We ran GFN1-xTB (tight binding) on PbGe7 [Pmm2] and found that its cell volume per atom is 26.1 A^3/atom.